We ran MS-PBEl on tetragonal Cs<sub>2</sub>SnCl<sub>4</sub>Br<sub>2</sub> (space group I4/mmm) and found that its mean electron effective mass is 0.75 m_e.
We ran WC on rhombohedral CdZn<sub>3</sub>Se<sub>2</sub>Te<sub>2</sub> (space group R3m) and found that its volume is 27.0 Å³/atom.
We ran DFT-r2SCAN on Li2MoOF5 (space group Cm) and found that its calculated band gap is 1.69 eV.
When trigonal Ga<sub>2</sub>Al<sub>2</sub>P<sub>3</sub>Sb (space group P3m1) is calculated with DFT-HSE06, the calculated band gap is 0.52 eV.
We ran PET-OMat-S (machine-learned potential) on tetragonal CaPdRhGe<sub>2</sub> (calcium palladium rhodium germanide) (space group I-4m2) and found that its formation energy is -0.72 eV/atom.
When CsNa2BiBr6 (space group R3) (-1.2% biaxial strain in the (0001) plane) is calculated with DFT-PBEsol, the static dielectric constant is 8.4.
We ran HISS on Ba2N2Br (space group C2/c) (-2.4% uniaxial strain along [100], other dimensions held) and found that its calculated band gap is 0.00 eV.
When Mo3As2P (space group P-62c) is calculated with DFT-r2SCAN, the volume is 15.6 Å³/atom.
We ran SevenNet-l3i5 (machine-learned potential) on TiVC (space group I41md) (remark: doubtful: it relaxed to a cell whose proportions differ from the given one's by over 8%) and found that its formation energy is -0.58 eV/atom.
When monoclinic Ba<sub>2</sub>Y<sub>2</sub>O<sub>5</sub> (barium yttrium oxide) (space group C2/m) is calculated with BEEF-vdW (remark: without LO-TO splitting), the highest zone-center phonon frequency is 490 cm-1.
When AuBiOTe (space group Cmme) (at 1.5 GPa) is calculated with MACE-MPA-0 (machine-learned potential), the volume is 21.8 Å³/atom.
We ran DFT-PBEsol on NaBaLaCl6 (space group P3) (on the lattice of NaBaLaBr6) and found that its lowest optical phonon at the zone centre (negative if imaginary) is 17.87 cm⁻¹.
We ran DFT-HSE06 on ZrGaZn2 (space group I4/mmm) and found that its elastic Debye temperature is 304.9 K.
When monoclinic Ba<sub>4</sub>Sb<sub>3</sub>AsO<sub>14</sub> (space group C2/m) is calculated with DFT-PBEsol, the mean electronic relative permittivity is 4.603 and the long-wavelength refractive index (mean over directions) is 2.146.
We ran DFT-HSE06 on Hg3ZnSe4 (space group I-42m) and found that its formation energy is -0.45 eV/atom.
We ran rVV10 on hexagonal ZrMoSe<sub>4</sub> (zirconium molybdenum selenide) (space group P-6m2) and found that its volume is 23.7 Å³/atom.